Simulation summary

α-cristobalite SiO2(101) with 4.9 single silanols per nm², etch step (*O)3Si(CH3) + HF(g) + H2O(g) → (*O)3SiF + CH4(g) + H2O(g) (HF replacing CH3, with H2O as the proton's relay), 1.63 nm² cell; HSE06-D3(BJ)//r²SCAN+rVV10 (remark: other bonds change too); calculated electronic band gap of the thin slab model at the end of the step, including surface states, with any evolved gas removed 7.65 eV; vacuum-referenced energy of the slab's highest occupied state after reaction and desorption of any volatile product -9.13 eV; position of the slab's lowest empty electronic level after the step and loss of any gaseous product (vacuum level set to zero) -1.47 eV
Cl-terminated Si$_{0.5}$Ge$_{0.5}$(100)-(2×1) with one Cl per dimer atom, etch step H(g) → H (on the site's neighbour Ge), with the surface's Si-Ge parted (the first reaction of H• near the Si-Ge back bond of (*Ge)2SiCl2; once the site has reacted with 1 Cl2), near the site: one Ge that starts bonded to Si at 2.37, Si at 2.39, Si at 2.42 and Ge at 2.47 Å, 1.22 nm² cell; r²SCAN+rVV10 (remark: includes the strain of a crowded layer; its k-points omit Γ, so the gap may be too wide; one random arrangement of the alloy); calculated E$_g$ of the thin slab before reaction, surface states included 1.47 eV; calculated E$_g$ of the thin slab with adsorbed products, surface states included 0.86 eV
adsorbate-free AlN(10-10), reaction N2H4(g) → N2H3* + H* (dissociative adsorption; N2H3 goes to the Al atom and H to the N atom) at two top atoms that face each other across a trough (bare Al and bare N), simulation box cross-sectional area: 1.23 nm2; r²SCAN+rVV10 (remark: its k-points omit Γ, so the gap may be too wide); calculated thin-slab E$_g$ including surface states prior to reaction 3.42 eV; calculated gap between the highest occupied and lowest unoccupied levels of the thin slab at the transition state (surface states included) 2.96 eV; calculated thin-slab E$_g$ including surface states in the adsorbed-product state 2.68 eV
H-covered Ge(110) with one adatom bound to each topmost Ge, etch step (*Ge)(*GeH)GeCl2 → the surface without it + GeCl2(g) (GeCl2 leaving; once the site has reacted with 1 HCl), simulation box with 1.36 nm² in-plane area; HSE06-D3(BJ)//r²SCAN+rVV10 (remark: its k-points omit Γ, so the gap may be too wide); calculated E$_g$ of the thin slab before reaction, surface states included 2.12 eV; E$_{HOMO}$ (slab, before reaction, vs. vacuum) -5.54 eV; vacuum-aligned LUMO level of the starting slab -3.43 eV; calculated gap between the highest occupied and lowest unoccupied levels of the thin slab at the TS, including surface states 0.95 eV; calculated electronic band gap of the thin slab model at the end of the step, including surface states, with any evolved gas removed 1.76 eV; vacuum-referenced energy of the slab's highest occupied state after reaction and desorption of any volatile product -5.18 eV
bare bixbyite In2O3(111), etch step Cl2(g) → Cl (on 1 In and 1 O) + Cl (on 2 In), with the surface's In-O parted (Cl2 breaking its Cl-Cl bond), 1.78 nm² cell; HSE06-D3(BJ)//r²SCAN+rVV10; calculated E$_g$ of the thin slab before reaction, surface states included 2.35 eV; E$_{HOMO}$ (slab, before reaction, vs. vacuum) -7.22 eV; vacuum-aligned LUMO level of the starting slab -4.87 eV; calculated gap between the highest occupied and lowest unoccupied levels of the thin slab at the TS, including surface states 2.35 eV; calculated E$_g$ of the thin slab with adsorbed products, surface states included 2.36 eV
H-covered Si(111), reaction SnH4(g) + H* → SnH3* + H2(g) (exchange with a surface group; the molecule's Sn atom gives one of its own H atoms to the leaving group, and takes the surface's) at a surface Si atom, 1.15 nm² cell; r²SCAN+rVV10 (remark: its k-points omit Γ, so the gap may be too wide); calculated thin-slab E$_g$ including surface states prior to reaction 1.26 eV; calculated gap between the highest occupied and lowest unoccupied levels of the reacted thin slab (surface states included, any gaseous product removed) 1.26 eV
diamond(100)-(2×1) with each dimer atom capped by one H, etch step (*C)CH3 → *CH + CH2(g) (CH2 leaving; once the site has reacted with 2 H2), simulation box with 1.01 nm² in-plane area; HSE06-D3(BJ)//r²SCAN+rVV10 (remark: its k-points omit Γ, so the gap may be too wide; may include the relief of strain in an etched pit); calculated electronic band gap of the thin slab model at the end of the step, including surface states, with any evolved gas removed 4.54 eV; vacuum-referenced energy of the slab's highest occupied state after reaction and desorption of any volatile product -5.03 eV; position of the slab's lowest empty electronic level after the step and loss of any gaseous product (vacuum level set to zero) -0.49 eV
aminated monoclinic HfO2(001), with 3.8 bridging NH2 and 3.8 bridging OH per nm², reaction N-H* + SiH3(NiPr2) → N-SiH3* + HNiPr2 (first ligand exchange), simulation box cross-sectional area: 1.06 nm2; HSE06-D3(BJ)//r²SCAN+rVV10; calculated thin-slab E$_g$ including surface states prior to reaction 5.33 eV; pre-reaction HOMO level of the slab relative to E$_{vac}$ -6.71 eV; E$_{LUMO}$ − E$_{vac}$ of the slab before reaction -1.38 eV; calculated gap between the highest occupied and lowest unoccupied levels of the thin slab at the transition state (surface states included) 4.34 eV; calculated gap between the highest occupied and lowest unoccupied levels of the reacted thin slab (surface states included, any gaseous product removed) 4.59 eV; vacuum-referenced highest occupied level of the reacted slab once any volatile product has desorbed -6.53 eV
amorphous Ta2O5 with 4.7 OH per nm², reaction O-TiCl3* + H2O → O-TiCl2(OH)* + HCl (co-reactant's ligand exchange; following O-H* + TiCl4 → O-TiCl3* + HCl; the grafted Ti is bonded to two O and one OH of the surface), 1.27 nm² cell; HSE06-D3(BJ)//r²SCAN+rVV10 (remark: one patch of a glass that a learned potential made); calculated thin-slab E$_g$ including surface states prior to reaction 4.32 eV; pre-reaction HOMO level of the slab relative to E$_{vac}$ -8.50 eV; E$_{LUMO}$ − E$_{vac}$ of the slab before reaction -4.18 eV; calculated gap between the highest occupied and lowest unoccupied levels of the reacted thin slab (surface states included, any gaseous product removed) 4.49 eV; vacuum-referenced highest occupied level of the reacted slab once any volatile product has desorbed -8.50 eV; slab ε$_{LUMO}$ referenced to the vacuum level (after the step, any evolved gas removed) -4.01 eV
GaN(10-10) surface with one terminal Ga-F bond per top-layer Ga and one terminal N-H bond per top-layer N, etch step *Ga + *NH + HF(g) + NH3(g) → *Ga-F + *NH-H + NH3(g) (HF splitting its H-F bond over Ga and NH, with NH3 as the proton's relay), simulation box with 0.99 nm² in-plane area; HSE06-D3(BJ)//r²SCAN+rVV10; calculated E$_g$ of the thin slab before reaction, surface states included 3.86 eV; E$_{HOMO}$ (slab, before reaction, vs. vacuum) -8.71 eV; vacuum-aligned LUMO level of the starting slab -4.86 eV
H-covered GaP(001)-2×2, reaction GaCl3(g) + H* → GaCl2* + HCl(g) (exchange with a surface group; the molecule's Cl atom bonds to the surface group's H atom, and the rest of the molecule stays on the surface) at a surface P atom, one H on each dimer, 1.18 nm² cell; HSE06-D3(BJ)//r²SCAN+rVV10 (remark: its k-points omit Γ, so the gap may be too wide); calculated thin-slab E$_g$ including surface states prior to reaction 2.46 eV; pre-reaction HOMO level of the slab relative to E$_{vac}$ -5.36 eV; E$_{LUMO}$ − E$_{vac}$ of the slab before reaction -2.90 eV; calculated gap between the highest occupied and lowest unoccupied levels of the reacted thin slab (surface states included, any gaseous product removed) 2.42 eV; vacuum-referenced highest occupied level of the reacted slab once any volatile product has desorbed -5.75 eV; slab ε$_{LUMO}$ referenced to the vacuum level (after the step, any evolved gas removed) -3.33 eV
clean AlAs(001) c(4×4)β, reaction InCH3(g) → InCH3* (adsorption of a growth species), simulation box cross-sectional area: 1.28 nm2; HSE06-D3(BJ)//r²SCAN+rVV10 (remark: a bond of the slab itself opens; its k-points omit Γ, so the gap may be too wide); calculated electronic gap of the thin slab with its surface states, prior to adsorption 1.63 eV; E$_{HOMO}$ of the slab before adsorption, referenced to the vacuum level -5.55 eV; E$_{LUMO}$ of the slab before adsorption, referenced to the vacuum level -3.92 eV; calculated slab band gap with the molecule adsorbed 1.25 eV; highest occupied level of the slab with the molecule adsorbed, relative to vacuum -5.03 eV; vacuum-aligned LUMO of the slab after adsorption -3.78 eV